{"compound": "(-111)-oriented monoclinic HfO2 after surface hydroxylation (2.3 × 10¹⁴ terminal and 2.3 × 10¹⁴ bridging OH groups/cm²)", "system": "F atom (bonded to Xe, and to Hf of the surface) of intact adsorbed XeF2, coverage 0.76 per nm²", "method": "r2SCAN on r2SCAN+rVV10 geometries", "remark": "at best metastable, as a reacted form is lower", "ground-state QTAIM charge of F [e]": -0.66}
{"compound": "SiO2(101) (α-cristobalite, single SiOH: 4.9 nm⁻²)", "system": "F atom (bonded to Ta; F-Ta 1.84 Å) of intact adsorbed TaF5, coverage 0.61 per nm²", "method": "r2SCAN on r2SCAN+rVV10 geometries", "ground-state QTAIM charge of F [e]": -0.61, "Bader charge of F with the core hole (hole charge included) [e]": 0.08, "ΔN_Bader of the adsorbate (core-hole state minus ground state, overestimates charge transfer)": 0.11}
{"compound": "Mo", "space_group": "No. 229", "system": "migration of the F interstitial, at the highest saddle for diffusion in three dimensions, F next to 5 Mo", "method": "r2SCAN", "net Bader charge of fluorine [e]": -0.83, "fluorine atomic volume V from Bader partitioning [Å3]": 7.4}